With DFT (r2SCAN), we obtain for crystalline HfTa on amorphous HfO2 with 7 O/nm² between them (remark: a learned potential made the glass) a work function of the separated electrode of 4.322 eV and a work of separation with slabs frozen at the interface geometry of 3.422 J/m2.